{"compound": "2H-SiC", "space_group": "P63mc, #186", "system": "+3% biaxial strain in the (0001) plane, other dimensions held", "method": "DFT (PBEsol)", "E(ε) − E(0) [meV per atom]": 32.75, "average in-plane stress (σ_xx + σ_yy)/2 (tensile > 0) [GPa]": 16.13}
{"compound": "zinc-blende GaP", "space_group": "F-43m", "system": "+1.6% biaxial strain in the (001) plane, other dimensions held", "method": "GFN1-xTB (tight binding)", "E(ε) − E(0) [meV per atom]": 5.385, "average in-plane stress (σ_xx + σ_yy)/2 (tensile > 0) [GPa]": 2.304}